When triclinic CaHf7O15 (P1) is calculated with r²SCAN, the net spin moment is 0.00 Bohr magnetons per atom. We ran r²SCAN on orthorhombic Pd3Cu21Ag2Au10 (Pmmm) and found that its net spin moment is 0.00 Bohr magnetons per atom. When monoclinic Ta8N13 (C2/m) is calculated with r²SCAN, the net spin moment is 0.00 Bohr magnetons per atom. We ran HSE on tetragonal CuCdGeO4 (P4122) and found that its net spin moment is 0.00 Bohr magnetons per atom. When monoclinic LiCuP2N4 (Pc) is calculated with r²SCAN, the net spin moment is 0.00 Bohr magnetons per atom. We ran r²SCAN on monoclinic In36GaBi35O (Cm) and found that its net spin moment is 0.00 Bohr magnetons per atom. We ran r²SCAN on Pb26CrSe27 (I4/mmm) (remark: the magnetic order is undecided) and found that its net spin moment is 0.07 Bohr magnetons per atom. When trigonal W3S14 (P3) is calculated with HSE06+D3, the net spin moment is 0.00 Bohr magnetons per atom. We ran r2SCAN+rVV10 on orthorhombic Ba2BeSiO2N2 (Pmna) and found that its net spin moment is 0.00 Bohr magnetons per atom. We ran r²SCAN on orthorhombic Zr3Si2As4 (Pmm2) and found that its net spin moment is 0.00 Bohr magnetons per atom. When Ta11Se2S3 (P21/m) is calculated with r2SCAN+rVV10, the net spin moment is 0.00 Bohr magnetons per atom. When tetragonal FeCu2Al7 (P4/mnc) is calculated with r²SCAN, the net spin moment is 0.00 Bohr magnetons per atom. We ran r²SCAN on orthorhombic Re9Al8Si10 (Pmm2) and found that its net spin moment is 0.00 Bohr magnetons per atom. We ran r2SCAN+rVV10 on AlIrCl6 (C2/c) and found that its net spin moment is 0.00 Bohr magnetons per atom. We ran r²SCAN on rhombohedral NaVN2 (R3) and found that its net spin moment is 0.00 Bohr magnetons per atom. We ran r2SCAN+rVV10 on orthorhombic Rb2AgVSe4 (Fddd) and found that its net spin moment is 0.00 Bohr magnetons per atom.